formula	symmetry	system	functional	remark	result
Sn2Ta2O7 (tin tantalum oxide)	C2/m	-	DFT-LDA	-	theoretical direct gap Eg,dir 1.663 eV
GaBNSb	P3m1	on the lattice of AlBNSb	rev-vdW-DF2	-	DOS within ~0.4 eV of EF 0.153 states/eV per atom
AlMo	C2/m	-	r2SCAN meta-GGA	-	volume per atom 15 Å3/atom
Cs2CaZn2S4	C2/m	-	r2SCAN meta-GGA	-	volume per atom 27 Å3/atom
Ba2MnSe4 (barium manganese selenide)	Fmmm	-	DFT (PBEsol)	not the ground state	DOS within ~0.4 eV of EF 0.612 states/eV per atom; maximum site-projected spin moment 2.956 Bohr magnetons
Nb-Pt-Al compound NbPt2Al3	P4/mmm	-	r2SCAN meta-GGA	-	crystallographic density Dx 10.32 g/cm^3; average nearest-neighbor distance ⟨dNN⟩ 2.692 Å; a 2.896 Å; c-axis lattice parameter 10.82 Å; ⟨dNN⟩ (Pt site, 8-fold coordination) 2.659 Å
Ti2Ir2Co2CdGa	P-4m2	on the lattice of Ti2Ir2Co2ZnGa	r2SCAN meta-GGA	-	C13 226.4 GPa; C33 288.3 GPa; C44 130.7 GPa; maximum site-projected spin moment 1.115 Bohr magnetons; Poisson's ratio (Hill) 0.363; longitudinal wave velocity of the polycrystalline aggregate 5.335 km s⁻¹
AgAu	Pmma	-	DFT (PBEsol)	doubtful: two programs disagree under PBEsol	index of refraction at 589 nm 0.826; index of refraction at 193 nm 1.287
Zn-Pd compound ZnPd3	P6_3/mmc	on the lattice of MnPd3	DFT (PBEsol)	-	theoretical band-gap energy 0.0 eV
carbon diselenide	R-3c	at 1 GPa	HSE06+D3	-	theoretical direct gap Eg,dir 2.978 eV; median energy of optical excitations 4.409 eV
Sr2MgSO6	Fm-3m	-	mBJ	doubtful	directionally averaged hole effective mass (harmonic mean) 1.408 m0
Si2H2Cl4	P21/c	+1% uniaxial strain along [001]	rVV10	doubtful	directionally averaged hole effective mass (harmonic mean) 2.627 m0
Mg3In2O6 (magnesium indium oxide)	R3m	-	DFT (PBEsol)	-	K0 129 GPa
CrAu2	Pnma	at 6 GPa	HSE06 hybrid DFT	-	theoretical band-gap energy 0.0 eV
Gd-Pd-Ga compound GdPd2Ga3	P6/mmm	-	rVV10+U	-	theoretical band-gap energy 0.0 eV
half-Heusler HfPtPb	F-43m	-	LDA+SOC	-	theoretical band-gap energy 0.7 eV
PbPtO3	Cmcm	-	DFT (PBEsol)	-	volume per atom 13 Å3/atom
C28H24N2O4S4	P-1	at 0.5 GPa	rVV10	doubtful: the cell isn't fully relaxed	electron effective mass 1.98 m0
C16H22O8	P-1	-	DFT-LDA	doubtful	electron effective mass 8.94 m0
Ca2Al3GaSe8	Pm	-	N12	-	volume per atom 25 Å3/atom
Ca-Ir-In-Sn compound CaIrInSn	Cmc2_1	at 2 GPa	DFT (PBEsol)	-	K0 94 GPa
Ni-Cu-Ag-In compound NiCu4Ag2In2	C2/m	-	PET-OMat-S (machine-learned potential)	-	G_VRH 25.46 GPa; VRH Young's modulus 70.75 GPa; Poisson's ratio (Hill) 0.389; longitudinal wave velocity of the polycrystalline aggregate 3.898 km s⁻¹; S-wave velocity of the polycrystalline material 1.660 km s⁻¹; Debye temperature derived from elastic moduli 225.8 K
Nb3TaVN5	Cm	+2% biaxial strain in the (001) plane	DFT (PBEsol)	-	energy relative to the unstrained structure 16.96 meV per atom; average in-plane stress (tensile positive) 13.11 GPa
Bi4S2TeSeCl4	Cm	-	PET-OMat-S+D3(BJ) (machine-learned potential)	-	volume per atom 30 Å3/atom
GaBiS2 (gallium bismuth sulfide)	R-3m	-	MACE-MPA-0 (machine-learned potential)	-	ΔEf -0.3 eV/atom
SrRuTeO6	P312	-	HSE06 hybrid DFT	-	ΔEf -1.7 eV/atom
Ta-Cr compound Ta2Cr	I4/mmm	+0.5% uniaxial strain along [110]	HSEsol+SOC	-	theoretical band-gap energy 0.0 eV
Zn2SnGeN4	Pmn21	+2.25% biaxial strain in the (010) plane, other dimensions held	HSE06 hybrid DFT	-	theoretical direct gap Eg,dir 1.760 eV; energy relative to the unstrained structure 14.89 meV per atom; average in-plane stress (tensile positive) 8.393 GPa
PbIn2SnO6 (lead indium tin oxide)	R-3	at 1.5 GPa	GLLB-SC	-	electron effective mass 0.34 m0
gadolinium titanate	C2/m	-	rigid-ion Morse (force field)	-	lowest Γ-point phonon frequency excluding acoustic modes (imaginary reported as negative) 101.8 1/cm
CeCuHf2N4 (cerium copper hafnium nitride)	Cmcm	+2.4% biaxial strain in the (001) plane, other dimensions held	DFT (PBEsol)	-	theoretical band-gap energy 0.0 eV
BaLaMnO4 (barium lanthanum manganese oxide)	I4mm	-	r2SCAN meta-GGA	-	crystallographic density Dx 6.538 g/cm^3; average nearest-neighbor distance ⟨dNN⟩ 2.173 Å; a 3.917 Å; c-axis lattice parameter 13.08 Å; ⟨dNN⟩ (Mn site, 5-fold coordination) 1.977 Å